First-principles data

With r2SCAN + spin-orbit coupling, we obtain for hole-type charge carriers in beta-cadmium uranate (remark: The holes are so heavy that they may hop rather than move in bands, which the calculation assumes) a peak τ-scaled power factor σS²/τ at 300 K of 16 ×10¹⁰ W/(m K² s), a peak τ-scaled power factor σS²/τ at 600 K of 22 ×10¹⁰ W/(m K² s) and a peak τ-scaled power factor σS²/τ at 900 K of 23 ×10¹⁰ W/(m K² s).